Calculated properties

Formula	Symmetry	System	Method	Result	measured
ZrTiO4	Pmmn	-	PBE	average electron effective mass 0.93 m₀	-
Ta$_{2}$O$_{5}$	#59	+2% biaxial strain in the (100) plane	PBE	lattice constant a 3.812 Å; b-axis lattice constant 13.39 Å; length of lattice vector c 3.983 Å; D$_{calc}$ 7.218 g/cm3; mean NN distance 1.905 Å; minimum first-shell distance around O 1.853 Å	unstrained Ta2O5 (rhombic): density 8.2 g/cm³